compound & symmetry & method & net spin moment [μB per atom] \\
\hline
ZnS$_{2}$ & Pa-3 & r2SCAN+rVV10 & 0.0 \\